{"formula": "cubic ScAl intermetallic", "sg": "Pm3̄m, #221", "case": "silicon atom occupying an aluminum lattice site", "xc": "RPBE on r2SCAN geometries", "remark": "not checked against measurements", "solution energy of Si relative to bulk Si and bulk Al [eV]": 0.05}